Task: estimate the TASK result for N on O's site near the interface of amorphous SiO2 on amorphous InGaZnO4 (model 2) (3.5 Å into the amorphous InGaZnO4 from interface 1) (remark: one site in one model; a metastable level in HSE06; the same calculation in HSE06 missed its lab check).
Answer: E(+1/0) − EV, with EV of amorphous InGaZnO4 0.21 eV and E(0/-1) − EV, with EV of amorphous InGaZnO4 0.08 eV